DFT results

Within r²SCAN, Zn substituting for Cu at the Σ5 (310)[001] symmetric tilt grain boundary in θ-CuAl2 (2.2 solute atoms per nm²) (remark: may include another fault beside the boundary; the solute's site lies off the boundary plane) is found to have a nearest-neighbour Zn–Cu spacing (minimum) of 2.35 Å, a nearest-neighbour Zn–Al spacing (minimum) of 2.49 Å, a Q_Bader of solute Zn of -1.26 e and a change in grain boundary normal expansion with respect to the clean boundary of 0.07 Å.